Computed values

crystal  symmetry  system  functional  remark  result  experiment
Sr3Zn8Ga3  P-1, no. 2  neutral missing zinc atom (9-fold site), 28-atom cell  r2SCAN+rVV10  -  near-Fermi-level density of states (DOS, window half-width ≈ 0.4 eV) 0.380 states/eV per atom  -
Pb3SnS4  Pmn21, no. 31  neutral missing sulfur atom (site 1 of 3), 32-atom cell, from the pure elements  HSE06 hybrid DFT  -  defect formation energy 2.19 eV  -
TaNbWMo  P4mm  (110) surface, 6.8 Å film  HSE06 hybrid DFT  -  workfunction 4.81 eV  -
Ca2ScRh7P3  I-4m2, no. 119  -  r2SCAN meta-GGA  -  near-Fermi-level density of states (DOS, window half-width ≈ 0.4 eV) 0.566 states/eV per atom  -
NiCu2Sn4(001) slab  C2/m, no. 12  5.1 Å film  DFT-LDA  doubtful  workfunction 4.47 eV  -
Bi3SbS6  -  (110) slab, about 8 Å thick (on the ordered crystal's own axes), with Se for the outermost S  HSEsol  -  computed band-gap energy 1.14 eV  -
ordered In0.5Al0.25Ga0.25P0.5As0.5  P2, no. 3  -  HSE06 hybrid DFT  -  polycrystalline shear modulus in the Voigt-Reuss-Hill approximation 40.10 GPa; Young's modulus (Voigt–Reuss–Hill average) 101.1 GPa; InGaPAs–InAlPAs mixing energy (P2221 endmembers as reference) 0.931 meV/atom; Hill-averaged Poisson ratio 0.261; estimated Vickers hardness (empirical correlation) 6.056 GPa; polycrystalline P-wave velocity 5.175 km/s  -
V3SiC(110) slab  Cmcm, no. 63  11.5 Å film  HSE06 hybrid DFT  -  near-Fermi-level density of states (DOS, window half-width ≈ 0.2 eV) 0.453 states/eV per atom  -
MoO3  P1, no. 1  neutral missing molybdenum atom (site 3 of 4), 32-atom cell, Mo-rich  DFT (PBEsol)  doubtful  defect formation energy 12.02 eV  -
RhBr3  C2/m, no. 12  atomically thin sheet, 2 layers  HISS  doubtful  harmonic average of the effective mass of holes over crystal directions 2.517 m_0  -
Mg4Mn3CdS4Te4  Cm, no. 8  -  r2SCAN meta-GGA  doubtful  CBM effective mass 0.31 m_0  -
Mg2SnGe3O6  Cm  -  r2SCAN meta-GGA  -  ΔH_f -1.66 eV atom⁻¹  -
LaVO4(001) slab  I41/a, no. 88  14.8 Å film  DFT-LDA  doubtful: it includes the strain energy of another functional's geometry  surface energy per unit area 0.87 J m⁻²  -
NbMoSe3Te  Pmn21, no. 31  atomically thin sheet, 3 layers  HSE06+D3(BJ)  -  computed band-gap energy 0.00 eV  -
Y3Co2Ni(110) slab  P4/mmm, no. 123  7.0 Å film  HSE12s  doubtful: it includes the strain energy of another functional's geometry  surface energy per unit area 1.31 J m⁻²  -
MgMnF4(001) slab  C2/c, no. 15  5.5 Å film  HISS  -  net magnetic moment μ 0.83 μ_B/atom  -
YbAgIn2  Cmcm, no. 63  -  r2SCAN+SOC  -  near-Fermi-level density of states (DOS, window half-width ≈ 0.4 eV) 2.666 states/eV per atom  -
Fe2P  Pnma, no. 62  -  HSE06 hybrid DFT  doubtful: it includes the strain energy of another functional's geometry  ΔH_f -0.02 eV atom⁻¹  Fe2P (P-62m): formation enthalpy -160.2 kJ/mol (298 K)
MnCo3Ga4  P4/mmm, no. 123  -  HSE06 hybrid DFT  -  near-Fermi-level density of states (DOS, window half-width ≈ 0.2 eV) 0.274 states/eV per atom; spin polarisation near the Fermi level -25.39 %; highest spin magnetic moment among all atomic sites 3.519 μB  -
YNiCuSi2(100) slab  I-4m2, no. 119  11.8 Å film  r2SCAN-L  doubtful: it includes the strain energy of another functional's geometry  surface energy per unit area 1.74 J m⁻²  -
CaScCuSe3  P21/m, no. 11  -  HISS  -  computed band-gap energy 1.64 eV  -
B3N2As  P3m1  neutral B vacancy (site 3 of 6), 48-atom cell, from the pure elements  TM  doubtful: it includes the strain energy of another functional's geometry  defect formation energy -3.11 eV  -
Ba2InTe4(100) slab  P21/m, no. 11  7.8 Å film  DFT-LDA  doubtful  workfunction 4.71 eV  -
SrLaAuSTe2  Cmcm  (010) surface, 14.4 Å film  HSE06 hybrid DFT  -  surface energy per unit area 0.53 J m⁻²  -